DFT results

Within r²SCAN+rVV10 and r²SCAN, Tl2AgI3 (R-3) is found to have an average longitudinal optical (LO) phonon energy of 11 meV.
Electrons as charge carriers in CdGeAsP (I212121) was studied in r²SCAN+SOC (remark: The undoped crystal's own electrons and holes change the coefficient by 10 μV/K or more up to 10¹⁸ per cm³ at 900 K, and the second set's often at heavier doping and lower temperature too. Those values hang on the gap, and on giving electrons and holes the same relaxation time. r2SCAN usually makes a gap too narrow. HSE06 gives these bands a gap of 1.07 eV), where its Seebeck coefficient α for a doping density of 1e+18/cm³ at 900 K equals -305 uV/K, its Seebeck coefficient α for a doping density of 1e+19/cm³ at 900 K equals -166 uV/K and its Seebeck coefficient α for a doping density of 1e+20/cm³ at 900 K equals -148 uV/K.
Within r2SCAN, Sr5Nb4O15 (P-3c1) is found to have an ε_inf of 4.49, an ε0 − ε∞ of 60.0, a n of 2.12, an optical anisotropy Δn of 0.137, a reflectance R (hν < Eg) of 0.129 and an optical polarizability of 41.0 Å³ per formula unit.
AgPb4O4Cl (P4/n) (for T = 300 K) was studied in r²SCAN+rVV10, where its median velocity of phonons carrying heat along the worst-conducting direction equals 0.94 km s⁻¹ and its τ_median of heat carriers along the axis of smallest κ equals 30 ps.